| formula | system | method | remark | mean ICOHP of the intact back bonds to Ru before the modification (surface Ru bonded to 3 N of the added atoms) [eV] | mean ICOHP of the intact back bonds to Ru after the modification (surface Ru bonded to 3 N of the added atoms) [eV] |
|---|---|---|---|---|---|
| N adsorbed on clean Ru(101̄0), coverage 13.1 nm⁻² | A = 0.92 nm² per surface cell | r2SCAN+rVV10 | a rebuilt layer, which a real surface needn't reach; from a provisional projection; r2SCAN+rVV10's magnetism here may be an artefact | -1.63 | -0.90 |